Computed values

Within r2SCAN on HSE06 geometries, the Si self-interstitial in beta-trisilicon tetranitride (charge -1, spin 1/2, about Cs symmetry, nucleus: N with 3 Si at 1.74 to 1.76 Å, 2.89 Å from the atom with the most spin) (remark: in a test radical the isotropic part was over 25% off the all-electron value) is found to have a ¹⁴N isotropic hyperfine coupling constant of -1.50 MHz and a ¹⁴N anisotropic hyperfine constant b (A∥ = a + 2b) of -0.25 MHz.
Within PBEsol on HSE06 geometries, a Sb dopant on a Ga site in hexagonal gallium mononitride (charge +1, spin 1/2, about C3v symmetry, nucleus: N with 3 Ga at 1.97 Å and 1 Sb at 2.07 Å, 3.44 Å from the atom with the most spin, mean of 3 alike) is found to have a ¹⁴N isotropic hyperfine coupling constant of 59.1 MHz, a ¹⁴N anisotropic hyperfine constant b (A∥ = a + 2b) of 6.03 MHz, a ¹⁴N quadrupole coupling constant e²qQ/h of 1.02 MHz and an integrated spin magnetization in the atom's Voronoi volume of 0.128 electrons.
Within DD-PBE0 on HSE06 geometries, Al on N's site in wurtzite AlN (P63mc) (charge +3, spin 1/2, about C1 symmetry, nucleus: N with 4 Al at 1.81 to 1.89 Å, 3.07 Å from the atom with the most spin) (remark: this charge is never the stable one) is found to have a ¹⁴N isotropic hyperfine coupling constant of 16.3 MHz, a ¹⁴N anisotropic hyperfine constant b (A∥ = a + 2b) of 3.14 MHz, a ¹⁴N quadrupole coupling constant e²qQ/h of 0.52 MHz and an integrated spin magnetization in the atom's Voronoi volume of 0.065 electrons.